Simulation summary

Compound  Symmetry  Theory  Remark  Enthalpy of mixing ΔH_mix from the I-42d end members CdSiP2 and CdSiAs2 [meV/atom]
CdSiAsP  #24  LDA  doubtful: it includes the strain energy of another functional's geometry  5.831